r²SCAN+rVV10//rev-vdW-DF2 run on CH3CCHCCH3* → CH3CCH* + CH3C* on Al/Ni-terminated NiAl(110) (remark: the same calculation in rev-vdW-DF2 missed its lab check) finished: energy barrier for the surface reaction from the adsorbed initial state = 0.77 eV
B2GP-PLYP-D3(BJ)//ωB97X-D3(BJ) run on the gas-phase dissociative electron attachment e⁻ + AlH2(nPr) → AlH(nPr) + H⁻ (remark: not checked against measurements) finished: thermodynamic threshold (T = 0 K) = 2.99 eV
RPBE//r²SCAN+rVV10 run on initially bare Si0.5Ge0.5(100), with buckled dimers (p(2×2)), after adsorbing 9.8 Br per nm², removal of one surface atom as SiBr3(g), in-plane supercell area: 1.23 nm2 (remark: not checked against measurements; a rebuilt layer, which a real surface needn't reach; an upper bound; one random arrangement of the alloy) finished: energy cost of removal at the easiest site found, with any ligands abstracted from the surface = 0.52 eV
PBEsol run on AlOs (Pm-3m, no. 221), randomly placed Os vacancies, 6.1 defects per 100 lattice sites, i.e. 12% of the Os sublattice finished: theoretical density = 12.1 g/cm3, volume change relative to the perfect crystal with the same number of lattice sites (uncertainty at least 0.5 percentage points) = -1.1 %
r²SCAN run on monoclinic hafnia (P2_1/c, no. 14), rhodium substitutional on hafnium, total magnetic moment 0 μB for q = -3 and 1 μB for q = -4, metastable configuration at q = -3 (remark: a lower electronic state was found; one charge is never the lowest (negative U); such values missed their lab check) finished: Franck–Condon energy E_FC in final charge state -3, from the ground-state geometry of initial charge state -4 = 1.29 eV, electron–phonon coupling strength (Huang–Rhys factor) in charge state -3, from the geometry of charge state -4 = 37, effective phonon frequency ħΩ for charge state -3 in the -3/-4 configuration coordinate diagram = 30 meV, Franck–Condon energy E_FC in final charge state -4, from the ground-state geometry of initial charge state -3 = 1.35 eV, electron–phonon coupling strength (Huang–Rhys factor) in charge state -4, from the geometry of charge state -3 = 47, effective phonon frequency ħΩ for charge state -4 in the -3/-4 configuration coordinate diagram = 25 meV
r²SCAN-D4//PBE0-D3(BJ) run on gas-phase reaction Mo(OMe)6 + H2O → Mo(OH)(OMe)5 + MeOH (remark: not checked against measurements) finished: enthalpy change of the reaction at 298 K = 18.8 kJ mol⁻¹
rev-vdW-DF2 with spin-orbit coupling run on 5-layer stack of H-MoTe2 in AbA BcB AbA BcB AbA stacking, stacking sequence read from the bottom up, capital letters denote anions (remark: not checked against measurements) finished: V_2 − V_1 (mean electrostatic potential at each layer's atoms, layers numbered from the bottom) = -45.2 mV, V_3 − V_2 (mean electrostatic potential at each layer's atoms, layers numbered from the bottom) = 51.6 mV, V_4 − V_3 (mean electrostatic potential at each layer's atoms, layers numbered from the bottom) = -51.6 mV, V_5 − V_4 (mean electrostatic potential at each layer's atoms, layers numbered from the bottom) = 45.2 mV
r²SCAN run on In2O3 in the amorphous phase, In atom (bonded to 6 O; 3.98 Å from the defect) at an O vacancy (charge +2; the missing O was bonded to 3 In; nearest metals In at 2.5 Å, In at 2.9 Å, In at 3.2 Å, In at 3.6 Å and In at 3.8 Å) (remark: not checked against measurements; a learned potential made the glass; includes a lasting rearrangement of the glass; without the cell's charged background, about 0.2 eV higher per unit of positive charge; with the core hole its sign may differ) finished: ΔE_B(In 1s, initial state) with respect to the pristine-film In average = 0.00 eV, initial-state chemical shift of the In 1s XPS binding energy from the same atom's defect-free value = -0.09 eV
HSE06 on r²SCAN geometries run on amorphous In-Ga-Zn oxide (In:Ga:Zn = 1:3:6), O atom (bonded to 1 In and 3 Zn; 3.11 Å from the defect) at interstitial H (charge -1; as H on metal; nearest metals Ga at 1.6 Å, Zn at 1.9 Å, Ga at 2.5 Å, Zn at 3.2 Å and Zn at 3.5 Å) (remark: such values missed their lab check; a learned potential made the glass; usually not the lowest form at this charge) finished: ¹⁷O quadrupolar coupling constant C_Q = 3.60 MHz
ωB97M(2)//PBE0-D3(BJ) run on gas-phase reaction HfCp2Me2 + H2O → HfCp2Me(OH) + CH4 (remark: not checked against measurements; the barrier from the reactants' complex may be much higher) finished: one-step activation enthalpy at 298 K relative to the separated reactants = 37.1 kJ mol⁻¹
r²SCAN+rVV10 run on 6-atom Mo nucleus on an Ag(111) substrate, energetically preferred flat adsorption geometry (remark: the program warned about an electronic state) finished: d_min(Mo-Mo) in the cluster = 2.14 Å, closest contact with a surface Ag atom = 2.77 Å, total Bader charge of the cluster = 1.13 e, Hirshfeld-partitioned net spin moment on the supported cluster = 0.1 μB, adhesion energy relative to the free cluster frozen in its supported geometry (positive = bound) = 8.74 eV
DD-r²SCAN run on cuprite (copper(I) oxide), lithium interstitial defect, at the global minimum of its migration energy profile (remark: not checked against measurements) finished: lowest principal elastic dipole moment at charge +1 and E_F = E_v (positive sign: defect expands the lattice) = -5.9 eV, intermediate principal component of the defect elastic dipole in charge state +1, Fermi energy at the valence-band maximum, positive for a defect that expands the host = -5.1 eV, P_max(q = +1, E_F = E_VBM), largest eigenvalue of the elastic dipole tensor (positive = expansion) = -3.4 eV
ωB97X-D3(BJ) run on the transition state of the gas-phase reaction CH3CH2SH + Si(OH)3(Si(OH)3) → SiH(OH)3 + Si(OH)3(SCH2CH3), singlet path; second reactant: a molecular model of an oxygen vacancy, which is an Si-Si bond; surface modeled: silica finished: magnitude of ν_imag = 328 cm⁻¹, total Hirshfeld charge of the reactant 1 fragment = 0.36 e
CCSD(T)//ωB97X-D3(BJ) run on gas-phase ion-pair dissociation e⁻ + GeOI → GeI⁺ + O⁻ + e⁻ (remark: not checked against measurements) finished: thermodynamic threshold (T = 0 K) = 10.00 eV
PBE0-D3(BJ)//ωB97X-D3(BJ) run on gaseous BaH2, name: barium dihydride (remark: not checked against measurements) finished: vertical ionisation energy (VIE) = 7.21 eV, adiabatic ionisation potential (AIP) for forming the rearranged cation = 5.28 eV, electron affinity at the fixed neutral geometry = 0.59 eV, adiabatic electron affinity = 0.64 eV, VDE of the anion = 0.68 eV
BEEF-vdW on rescaled rev-vdW-DF2 geometries run on Si in place of one Co atom 3.8 Å below the Co/Si-terminated CoSi2(110) surface (remark: the same calculation in rev-vdW-DF2 missed its lab check on pure metals) finished: E_f(Si_Co) vs. solid Si and FM bulk Co = 1.87 eV
HSE06 + Boltzmann transport with a constant mean free path run on YNiGe2 (Cmcm), r2SCAN structure, axes a < c < b (remark: the same calculation in r2SCAN missed its lab check; a component's sign depends on the scattering that is assumed) finished: normal Hall coefficient at 295 K (low field along a, negative for n-type conduction) = 5.91 ×10⁻¹⁰ m³/C, ordinary Hall effect (OHE) coefficient in a weak b-axis magnetic field at 295 K (negative for electrons) = 1.13 ×10⁻¹⁰ m³/C, ordinary Hall coefficient R_0 in the low-field limit (T = 295 K, H ∥ c, negative for electrons) = 0.320 ×10⁻¹⁰ m³/C, direction-averaged ordinary low-field Hall coefficient R_H at 295 K (negative for electrons) = 2.45 ×10⁻¹⁰ m³/C
harmonic transition-state theory on RPBE//rev-vdW-DF2 run on elementary step CHNH* + * → HCN* + H* on tetragonal MoSi2(112) with Si termination (remark: the surface itself rearranges) finished: log10 k_b (s⁻¹ per site, unit coverages) at 300 °C = 2.4
HSE06 on r²SCAN geometries run on amorphous oxide of In and Ga in the atomic ratio 3:1, In atom (bonded to 6 O; 3.21 Å from the defect) at interstitial H (charge -1; as H on metal; nearest metals In at 1.9 Å, In at 2.0 Å, In at 3.2 Å, In at 3.4 Å and In at 3.5 Å) (remark: such values missed their lab check, which had only other elements; a learned potential made the glass; usually not the lowest form at this charge) finished: ¹¹⁵In quadrupolar coupling constant C_Q = -157 MHz
r²SCAN run on B-Ta2O5 (C2/c), Bi on Ta's site finished: number of unpaired electrons in the +2 charge state = 0.0, number of unpaired electrons in the +1 charge state = 1, number of unpaired electrons in the 0 charge state = 0.0, number of unpaired electrons in the -2 charge state = 0.0
r²SCAN on HSE06 geometries run on ZB indium(III) phosphide, vacancy on the indium sublattice, charge -1, spin 1, about C2v symmetry, nucleus: In with 4 P at 2.56 Å, 4.8 Å from the atom with the most spin, mean of 6 alike (remark: a lower, rearranged state exists; the ground state is unsure; the isotropic part lacks core polarization; in a test radical the isotropic part was over 25% off the all-electron value) finished: A_iso(¹¹⁵In) = -7.73 MHz, axial hyperfine parameter b for indium-115 (with A∥ = a + 2b) = -0.28 MHz
scalar-relativistic PBE0 run on isolated system of one neutral magnesium atom and one neutral chlorine atom, zero of energy at infinitely separated atoms, lowest electronic state obtained (remark: not checked against measurements) finished: E_int at R = 1.5 Å = 5.284 eV, E_int at R = 1.6 Å = 1.943 eV, E_int at R = 1.8 Å = -1.691 eV, E_int at R = 2 Å = -3.060 eV
r²SCAN + SOC + Boltzmann transport with a constant relaxation time run on YCu (Pm-3m), r2SCAN structure (remark: the same calculation in r2SCAN missed its lab check on Hall coefficients for a constant mean free path) finished: 295 K ordinary Hall coeff. (low field, − for electrons, + for holes) = 0.947 ×10⁻¹⁰ m³/C
LAK run on ullmannite-type PdSbS (P213), r2SCAN structure finished: average Fermi velocity = 4.42 ×10⁵ m/s
r²SCAN on r²SCAN+rVV10 geometries run on amorphous Y2O3, one H2O molecule, at one cell's lowest site, centred 2.45 Å from the nearest atom of the undisturbed glass, closest contact H to O 1.54 Å (remark: not checked against measurements; a learned potential made the glass; for the intact gas, which may also react with the glass) finished: incorporation energy E_inc (free-gas reference, negative means bound) = -0.99 eV
r²SCAN run on antipolar orthorhombic (Pbca) HfO2 with Si on 6.25% of the cation sites, with the dopants filling adjacent cation planes in turn, normal to the polar phase's c axis, variable-cell relaxation to zero stress, Hf30Si2O64 supercell (remark: not checked against measurements) finished: energy above the polar orthorhombic phase (Pca2_1) = 17.5 meV per formula unit
r²SCAN run on amorphous oxide of In and Zn in the atomic ratio 1:1, O atom (bonded to 3 In and 1 Zn; 3.45 Å from the defect) at an O vacancy holding one H (charge +1; as H on metal; the missing O was bonded to 2 In and 1 Zn; nearest metals In at 2.0 Å, Zn at 2.1 Å, In at 2.2 Å, In at 3.1 Å and Zn at 3.7 Å) (remark: such values missed their lab check; a learned potential made the glass) finished: ¹⁷O quadrupolar coupling constant C_Q = -2.49 MHz, quadrupolar asymmetry parameter η_Q = 0.59
PBEsol on r²SCAN+rVV10 geometries run on short-circuited Ru(0001)/Hf0.5Zr0.5O2(111)/Ru(0001) capacitor with a polar Pca2_1 film, 6 cation planes thick, ordered alloy, hcp Ru strained to fit the film, abrupt single-domain model, polarization counted from cubic fluorite, with 1 O removed for each outermost cation at its top interface, polarized toward the top interface (remark: not checked against measurements) finished: electron barrier shift ΔΦ_e at the upper interface (nonstoichiometric minus stoichiometric) = -0.52 eV
transition-state theory with Eckart tunneling on PW6B95-D3(BJ)//ωB97X-D3(BJ) run on homogeneous gas-phase silylation step Nb(CH3O)5 + SiH4 → Nb(CH3O)4(SiH3) + CH3OH (remark: not checked against measurements) finished: log10 k at 100 °C (high-pressure limit, k in cm³ molecule⁻¹ s⁻¹) = -31.0, log10 k at 200 °C (high-pressure limit, k in cm³ molecule⁻¹ s⁻¹) = -27.3, log10 k at 300 °C (high-pressure limit, k in cm³ molecule⁻¹ s⁻¹) = -24.9, log10 k at 400 °C (high-pressure limit, k in cm³ molecule⁻¹ s⁻¹) = -23.1
PBEsol on rescaled r²SCAN geometries run on tantalum mononitride (TaN) (P-6m2, no. 187), free-standing 0.62 nm diameter [0001] nanowire, 8-atom Ta4N4 repeat unit, axial transport at 300 K (remark: not checked against measurements; partly reconstructed from the ideal cut) finished: ballistic-limit conductance (chemical potential shift Δμ = -0.2 eV) = 2.03 G₀, ballistic-limit conductance (chemical potential shift Δμ = -0.1 eV) = 2.87 G₀, ballistic-limit conductance (chemical potential shift Δμ = +0.1 eV) = 2.24 G₀, ballistic-limit conductance (chemical potential shift Δμ = +0.2 eV) = 4.08 G₀
B3LYP-D4/C-PCM with no outer waters run on aqueous [HfF3(OH)(H2O)2], octahedral, singlet finished: highest harmonic vibrational frequency = 3872 cm⁻¹
LC-ωPBE-D3(BJ)/SMD//B3LYP-D4 run on the aqueous cleavage of the Si-O bond of Si(OSiH3)(CH3)2-OSiH3 (a cluster model of a low-k organosilicate) by HF, 3 further explicit waters, etchant at 1 mol/L, associative path (remark: this method missed its lab check; the change with temperature is unreliable) finished: log10 of the Eyring rate constant per bond (s⁻¹) at 80 °C and 1 M etchant = -2.2